First-principles data

Compound & Symmetry & Case & Functional & Remark & Result \\
\hline
Cu₂O & #224 & Zn_Cu–Vac_O, in its lowest form at each charge & HSE06 & the supercell may bias an open shell's anisotropy; not checked against measurements & lowest principal value of the elastic dipole (positive if it expands the crystal) (charge 0) -10.3 eV; middle principal value of the elastic dipole (positive if it expands the crystal) (charge 0) -10.1 eV; highest principal value of the elastic dipole (positive if it expands the crystal) (charge 0) -9.2 eV \\
IrSi & #62 & unsupported nanowire of diameter 0.86 nm with its axis along [001], made, 26 atoms per repeat, as Ir13Si13, 300 K, current along the wire & r2SCAN & not checked against measurements & ballistic conductance 1.90 G₀; ballistic conductance per cross-sectional area 0.251 ×10¹⁵ S/m²; ratio to the bulk's ballistic conductance per area 0.788; ratio to the bulk's conductivity (at the same constant relaxation time) 0.540 \\
cyclic surface species [C(CH₂CH₃)CH₂CH₂CH₂CH] on the Al termination of Ni₂Al₃(101̄1) & - & - & detailed balance with unit sticking on rev-vdW-DF2 & this method missed its lab check on binding energies & log10 of the desorption rate constant in s⁻¹ (200 °C) 1.5; log10 of the desorption rate constant in s⁻¹ (300 °C) 4.4; log10 of the desorption rate constant in s⁻¹ (400 °C) 6.4 \\
reaction Cu(P(CH3)3)Cp(g) + 25/4 O2(g) → Cu(s) + P(CH3)3(g) + 5 CO2(g) + 5/2 H2O(g) & - & - & ωB97M(2) with measured sublimation enthalpies & the same calculation in ωB97M-V missed its lab check & reaction enthalpy at 298 K -27.31 eV \\
wurtzite AlN & - & Cr_Al, net spin 1 μB at charge +2 and 2 μB at charge +1 & r2SCAN & such energies were too low in their lab check & vertical emission energy if radiative (electron capture at charge +2) 4.24 eV; vertical photoionization energy (hole release from charge +2) 0.67 eV \\
amorphous gallium zinc oxide with an atomic Ga:Zn ratio of 1:1 & - & Zn atom (bonded to 4 O; 3.87 Å from the defect) at an O vacancy (charge 0; the missing O was bonded to 1 Ga and 3 Zn; nearest metals Zn at 1.5 Å, Zn at 1.6 Å, Zn at 1.9 Å, Ga at 1.9 Å and Zn at 3.7 Å) & r2SCAN & such values missed their lab check; a learned potential made the glass & quadrupole coupling C_Q of ⁶⁷Zn -12.5 MHz; field-gradient asymmetry η 0.58 \\
(0001)-oriented beta-Si₃N₄ with surface concentrations of 6.0 OH/nm2 and 6.0 NH/nm2 & - & reaction O-H* + WF6 → O-WF5* + HF (first ligand exchange), 1.50 nm² cell & r2SCAN+rVV10 & - & change in the cell's outward dipole (at the transition state, from the surface before the step) 0.03 e Å; change in the cell's outward dipole (after the step, with any gaseous product gone, from the surface before the step) -0.13 e Å \\
wet-etch step in which HF in water breaks the Ge-O bond of Ge(OH)₃-OSiH₃ (cluster model of the oxide formed on SiGe) & - & 1 further explicit water, etchant at 1 mol/L, associative path & ωB97M-V/SMD//B3LYP-D4 & this method missed its lab check; a structure keeps a stray imaginary mode & electronic energy of the first intermediate relative to the separated reactants (adduct) -51.8 kJ/mol \\
InAs & #216 & in compression along [110], other stresses relaxed & r2SCAN & - & volume change (at 0.8% compressive strain) -0.4 %; volume change (at 2% compressive strain) -0.9 %; volume change (at 4% compressive strain) -1.9 %; volume change (at 6% compressive strain) -3.0 %; volume change (at 8% compressive strain) -4.1 %; volume change (at 10% compressive strain) -5.2 % \\
tetragonal SrTiO3 & I4/mcm & Co on Ti's site, net spin 1 μB at charge 0 and 2 μB at charge -1, in a metastable form at charge -1 & r2SCAN & the spin is unsure; a lower electronic state was found; depends on the cell's size; may include a distortion of the host itself; this method missed its lab check & transition level above valence band (0/-1) 1.17 eV; transition level below conduction band (0/-1) 1.14 eV \\
HfO₂ & #29 & Ti_Hf–Zr_Hf, charge +1, spin 1/2, about C1 symmetry, nucleus: Hf with 7 O at 2.02 to 2.22 Å, 3.16 Å from the atom with the most spin & HSE06 & hardly checked against measurements for such a metal; a lower, rearranged state exists; the electron may be partly the host's own; the isotropic part lacks core polarization & isotropic ¹⁷⁷Hf hyperfine coupling a -4.49 MHz; axial ¹⁷⁷Hf hyperfine coupling b (A∥ = a + 2b) 0.18 MHz \\
(101) surface of α-cristobalite SiO₂ with 4.9 Q³ silanols/nm² & - & band of the umbrella of CH3 bonded to Si (3 modes per cell) at the reacting site before the step O-SiMe3* + BCl3 → O-BCl2* + SiMe3Cl (earlier: SiMe3(NMe2) binds at O-H and loses NMe2 as HNMe2), 1.6 nm² cell & PBEsol & not checked against measurements; rough, from few k-points & infrared intensity (per cell, summed over both in-plane directions) 100 km/mol \\
beta-Ga2O3 & C2/m & In on Ga's site next to interstitial H, charge +1, on the Ga site with 6 O at 1.94 to 2.07 Å & r2SCAN & - & Bader charge of O (one atom 3.6 Å from the defect's centre) -1.31 e; Bader charge of O (one atom 3.7 Å from the defect's centre) -1.29 e; Bader charge of Ga (one atom 3.7 Å from the defect's centre) 2.00 e \\
Hf₀.₅Zr₀.₅O₂ (polar orthorhombic Pca2₁) doped with Ba on 6.25% of the cation sublattice and charge-balanced by vacancies on 3.12% of O sites & - & (001) film at -2% biaxial strain, one quasi-random Hf15Zr15Ba2O62 cell, lowest unconstrained path found for polarization reversal in 32 formula units & LDA & not checked against measurements; the path passes a structure below both polar states & switching barrier 11.8 meV per formula unit \\
amorphous In-Ga-Zn oxide (In:Ga:Zn = 1:2:1) & - & Zn atom (bonded to 4 O; 3.04 Å from the defect) at an O vacancy with one H 2.4 Å away (charge -1; as H on metal; the missing O was bonded to 3 Ga; the metals nearest to the vacant site are Ga at 1.4 Å, Zn at 2.0 Å, Ga at 2.3 Å, Zn at 3.0 Å and Ga at 3.2 Å) & r2SCAN & not checked against measurements; a learned potential made the glass; metals trap two of the electrons, and in HSE06 such forms are almost never as stable as charge +1; without the cell's charged background, about 0.2 eV higher per unit of positive charge; with the core hole its sign may differ & initial-state Zn 1s binding-energy shift (relative to its element's mean in the defect-free film) -0.13 eV; initial-state Zn 1s binding-energy shift (relative to the same atom without the defect) 0.07 eV \\
gaseous Ru(acac)2(CO)2 & - & name: bis(acetylacetonato)dicarbonylruthenium & G0W0@ωB97X-D3(BJ)//ωB97X-D3(BJ) & not checked against measurements & binding energy of occupied level 31 (counted from the highest, with levels of like energy grouped) 22.5 eV; binding energy of occupied level 32 (counted from the highest, with levels of like energy grouped) 23.8 eV; binding energy of occupied level 33 (counted from the highest, with levels of like energy grouped) 24.5 eV; binding energy of occupied level 34 (counted from the highest, with levels of like energy grouped) 31.3 eV; binding energy of occupied level 35 (counted from the highest, with levels of like energy grouped) 34.6 eV \\